{"compound": "Hf5Se4", "space_group": "I4/m", "method": "optB88-vdW", "density of states within about 0.2 eV of the Fermi level [states/eV per atom]": 0.486}
{"compound": "Au5NiAs", "space_group": "P4/mmm, tetragonal", "method": "LAK", "density of states within about 0.2 eV of the Fermi level [states/eV per atom]": 0.521}
{"compound": "SrNiGa3", "space_group": "I4mm", "method": "r2SCAN-L", "density of states within about 0.2 eV of the Fermi level [states/eV per atom]": 0.496}
{"compound": "Y3Sc3C2", "space_group": "C2/m, monoclinic", "system": "ordering with C2/m symmetry, 61% of pairs unlike", "method": "r2SCAN+SOC", "density of states within about 0.2 eV of the Fermi level [states/eV per atom]": 1.076, "energy relative to the C2 order [meV/atom]": -14.47}
{"compound": "In2Au4SbBi", "space_group": "Fmmm, orthorhombic", "method": "WC", "remark": "doubtful", "density of states within about 0.2 eV of the Fermi level [states/eV per atom]": 0.431}
{"compound": "Sr2Pd3CuBi4", "space_group": "P-4m2, tetragonal", "method": "HSE06", "density of states within about 0.2 eV of the Fermi level [states/eV per atom]": 0.388}
{"compound": "InBP2", "space_group": "P3m1", "method": "SCAN+rVV10", "density of states within about 0.2 eV of the Fermi level [states/eV per atom]": 0.099}
{"compound": "CaScPb6", "space_group": "P4/mmm", "method": "HSE06", "remark": "doubtful", "density of states within about 0.2 eV of the Fermi level [states/eV per atom]": 0.493}